Computed values

Compound	Symmetry	System	Theory	Remark	Result
ordered Cd0.5Hg0.5Te	P2_1/c	neutral Hg on the Cd site, 32-atom supercell, referenced to the pure elements	rVV10	-	E_form 0.62 eV
ordered Ti5Ge1.5Si1.5	P-62m	Ga atom occupying a Si lattice site, 1 out of 6	PET-OMat-S (machine-learned potential)	-	energy of substitution 0.96 eV
ReSeTe	-	Sb atom occupying a Se lattice site (site 1 of 2) in a sheet, 1 out of 12	r²SCAN	-	a 6.869 Å; b 7.033 Å; thickness d from the bottommost to the topmost atom 4.056 Å; mean distance between the dopant and its 3 nearest neighbours 2.693 Å; relative change in area per atom 0.011 %
MgHfZn2 (110)	Fm-3m	9.1 Å slab	HSE06	doubtful: it includes the strain energy of another functional's geometry	surface energy σ 1.33 J m-2
LaAlGe (lanthanum aluminum germanide)	P6_3/mmc	Zr atom occupying a La lattice site (site 1 of 2), 1 out of 12	PBEsol	-	energy of substitution 1.41 eV
ordered ZnS0.4Se0.2Te0.4 (100)	I-4m2	4.0 Å slab	r²SCAN	-	CBM depth below vacuum 3.19 eV
FePt5 (10-10)	P-62m	4.1 Å slab	r²SCAN	-	D(E) averaged from about 0.2 eV below to about 0.2 eV above E_F 0.896 states/eV per atom; maximum local spin moment 3.583 μB
TiGeO4	P2/c	Nb atom occupying a Ti lattice site, 1 out of 4	r²SCAN	-	theoretical largest energy gap near the Fermi level 2.866 eV; theoretical HOMO-LUMO gap 0.000 eV